{"formula": "cubic Cu3Li", "sg": "Pm-3m", "case": "+3.6% shear strain between [110] and [001]", "xc": "rev-vdW-DF2", "strain energy [meV atom⁻¹]": 2.700, "shear stress component [GPa]": 2.109}
{"formula": "trigonal Mg2CaSb2", "sg": "P-3m1", "case": "+1.5% uniaxial strain along [11-20], other dimensions held", "xc": "DFT-PBEsol", "strain energy [meV atom⁻¹]": 1.543, "stress along the uniaxial loading direction (positive for tension) [GPa]": 1.198}